crystal; symmetry; functional; result
Ca3Cu2Sn3; Cmcm; r2SCAN; "unscreened Drude plasma frequency ħω_p 3.45 eV; minimum Drude plasma frequency over polarization directions 2.79 eV; lowest plasmon excitation energy 12.75 eV; solar energy absorption of an opaque layer 49 %; VLT (10 nm film) 24 %; width of the photon-energy range with hyperbolic dispersion 0.00 eV"
orthorhombic Sc2SiP; Cmcm; r2SCAN; "unscreened Drude plasma frequency ħω_p 3.01 eV; minimum Drude plasma frequency over polarization directions 2.40 eV; lowest plasmon excitation energy 17.10 eV; solar energy absorption of an opaque layer 55 %; VLT (10 nm film) 29 %; width of the photon-energy range with hyperbolic dispersion 0.00 eV"
orthorhombic ErSi2 (erbium disilicide); Cmcm; r2SCAN; "unscreened Drude plasma frequency ħω_p 5.20 eV; minimum Drude plasma frequency over polarization directions 2.77 eV; lowest plasmon excitation energy 16.32 eV; solar energy absorption of an opaque layer 43 %; VLT (10 nm film) 32 %; width of the photon-energy range with hyperbolic dispersion 0.00 eV"
cubic Yb3GaC; Pm-3m; r2SCAN; "unscreened Drude plasma frequency ħω_p 2.65 eV; lowest plasmon excitation energy 7.23 eV; solar energy absorption of an opaque layer 54 %; VLT (10 nm film) 41 %; mean imaginary dielectric constant ε₂ due to interband transitions at wavelengths of 800 to 2500 nm 23"
cubic NiRhCuIn; F-43m; r2SCAN; "unscreened Drude plasma frequency ħω_p 4.88 eV; lowest plasmon excitation energy 13.26 eV; Q_LSP (−ε′/ε″) at 633 nm 0.20; solar energy absorption of an opaque layer 41 %; VLT (10 nm film) 27 %; mean imaginary dielectric constant ε₂ due to interband transitions at wavelengths of 800 to 2500 nm 31"
tetragonal ScZrInGa; P4mm; r2SCAN; "unscreened Drude plasma frequency ħω_p 4.00 eV; minimum Drude plasma frequency over polarization directions 2.82 eV; lowest plasmon excitation energy 14.19 eV; solar energy absorption of an opaque layer 46 %; VLT (10 nm film) 24 %; width of the photon-energy range with hyperbolic dispersion 0.00 eV"
tetragonal Sr4YTe5; I4/m; r²SCAN+rVV10; "unscreened Drude plasma frequency ħω_p 2.43 eV; minimum Drude plasma frequency over polarization directions 2.30 eV; lowest plasmon excitation energy 1.10 eV; width of the transparency window above the plasmon 1.68 eV; solar energy absorption of an opaque layer 77 %; VLT (10 nm film) 90 %"
Sr2Pt4CuGe3; P-4m2; r2SCAN; "unscreened Drude plasma frequency ħω_p 4.53 eV; minimum Drude plasma frequency over polarization directions 3.42 eV; lowest plasmon excitation energy 13.94 eV; Q_LSP (−ε′/ε″) at 633 nm 0.56; solar energy absorption of an opaque layer 39 %; VLT (10 nm film) 38 %"
tetragonal Ti2NiGa2; P4/mbm; r2SCAN; "unscreened Drude plasma frequency ħω_p 2.14 eV; minimum Drude plasma frequency over polarization directions 1.86 eV; lowest plasmon excitation energy 16.82 eV; solar energy absorption of an opaque layer 44 %; VLT (10 nm film) 20 %; width of the photon-energy range with hyperbolic dispersion 0.00 eV"
monoclinic Ni8AlGe2; C2/m; r2SCAN; "unscreened Drude plasma frequency ħω_p 4.10 eV; minimum Drude plasma frequency over polarization directions 3.82 eV; lowest plasmon excitation energy 18.31 eV; Q_LSP (−ε′/ε″) at 633 nm 0.45; solar energy absorption of an opaque layer 38 %; VLT (10 nm film) 31 %"
tetragonal La2YZrO; P4/mmm; r²SCAN+rVV10; "unscreened Drude plasma frequency ħω_p 3.14 eV; lowest plasmon excitation energy 9.60 eV; Q_LSP (−ε′/ε″) at 633 nm 0.54; solar energy absorption of an opaque layer 35 %; VLT (10 nm film) 26 %; width of the photon-energy range with hyperbolic dispersion 0.00 eV"
tetragonal Ca2Pd4SnSi3; P-4m2; r2SCAN; "unscreened Drude plasma frequency ħω_p 5.14 eV; minimum Drude plasma frequency over polarization directions 3.22 eV; lowest plasmon excitation energy 14.32 eV; Q_LSP (−ε′/ε″) at 633 nm 1.0; solar energy absorption of an opaque layer 32 %; VLT (10 nm film) 39 %"
tetragonal ScZr2Pt9; P4/mmm; r2SCAN; "unscreened Drude plasma frequency ħω_p 3.40 eV; minimum Drude plasma frequency over polarization directions 3.32 eV; lowest plasmon excitation energy 12.61 eV; solar energy absorption of an opaque layer 45 %; VLT (10 nm film) 13 %; width of the photon-energy range with hyperbolic dispersion 0.00 eV"
cubic CaLaMgSn; F-43m; r2SCAN; "unscreened Drude plasma frequency ħω_p 3.66 eV; lowest plasmon excitation energy 11.35 eV; solar energy absorption of an opaque layer 45 %; VLT (10 nm film) 19 %; mean imaginary dielectric constant ε₂ due to interband transitions at wavelengths of 800 to 2500 nm 20"
orthorhombic HoAu3; Pmmn; r2SCAN; "unscreened Drude plasma frequency ħω_p 4.92 eV; minimum Drude plasma frequency over polarization directions 4.46 eV; lowest plasmon excitation energy 12.41 eV; Q_LSP (−ε′/ε″) at 633 nm 0.57; solar energy absorption of an opaque layer 35 %; VLT (10 nm film) 33 %"
orthorhombic CaFe2Al; Pmma; r2SCAN; "unscreened Drude plasma frequency ħω_p 3.92 eV; minimum Drude plasma frequency over polarization directions 3.43 eV; lowest plasmon excitation energy 13.35 eV; Q_LSP (−ε′/ε″) at 633 nm 0.21; solar energy absorption of an opaque layer 41 %; VLT (10 nm film) 31 %"
TaNi2Zn; Fm-3m; r2SCAN; "unscreened Drude plasma frequency ħω_p 4.34 eV; lowest plasmon excitation energy 16.02 eV; solar energy absorption of an opaque layer 46 %; VLT (10 nm film) 20 %; mean imaginary dielectric constant ε₂ due to interband transitions at wavelengths of 800 to 2500 nm 31"
orthorhombic Mg8ZnIn2; Immm; r2SCAN; "unscreened Drude plasma frequency ħω_p 5.50 eV; minimum Drude plasma frequency over polarization directions 5.29 eV; lowest plasmon excitation energy 11.29 eV; Q_LSP (−ε′/ε″) at 633 nm 0.92; solar energy absorption of an opaque layer 23 %; VLT (10 nm film) 12 %"
monoclinic Ca3Pt4Ga7; C2/m; r2SCAN; "unscreened Drude plasma frequency ħω_p 3.90 eV; minimum Drude plasma frequency over polarization directions 2.79 eV; lowest plasmon excitation energy 13.96 eV; Q_LSP (−ε′/ε″) at 633 nm 0.56; solar energy absorption of an opaque layer 33 %; VLT (10 nm film) 25 %"
tetragonal Y2Pd4Ga3Sn; P-4m2; r2SCAN; "unscreened Drude plasma frequency ħω_p 4.54 eV; minimum Drude plasma frequency over polarization directions 3.42 eV; lowest plasmon excitation energy 13.39 eV; Q_LSP (−ε′/ε″) at 633 nm 0.57; solar energy absorption of an opaque layer 37 %; VLT (10 nm film) 37 %"
Y2Pd3CuAl4; P-4m2; r2SCAN; "unscreened Drude plasma frequency ħω_p 5.31 eV; minimum Drude plasma frequency over polarization directions 4.55 eV; lowest plasmon excitation energy 14.03 eV; Q_LSP (−ε′/ε″) at 633 nm 1.4; solar energy absorption of an opaque layer 30 %; VLT (10 nm film) 47 %"
orthorhombic CaCu2GaAl; Imm2; r2SCAN; "unscreened Drude plasma frequency ħω_p 6.68 eV; minimum Drude plasma frequency over polarization directions 6.02 eV; lowest plasmon excitation energy 13.20 eV; Q_LSP (−ε′/ε″) at 633 nm 1.2; solar energy absorption of an opaque layer 29 %; VLT (10 nm film) 39 %"
SrAgAlSn2; I-4m2; r2SCAN; "unscreened Drude plasma frequency ħω_p 3.36 eV; minimum Drude plasma frequency over polarization directions 2.80 eV; lowest plasmon excitation energy 12.29 eV; solar energy absorption of an opaque layer 45 %; VLT (10 nm film) 16 %; width of the photon-energy range with hyperbolic dispersion 0.00 eV"
hexagonal Ba2Sr3Ga5Sn; P-6m2; r2SCAN; "unscreened Drude plasma frequency ħω_p 2.26 eV; minimum Drude plasma frequency over polarization directions 1.47 eV; lowest plasmon excitation energy 10.77 eV; solar energy absorption of an opaque layer 47 %; VLT (10 nm film) 24 %; width of the photon-energy range with hyperbolic dispersion 0.00 eV"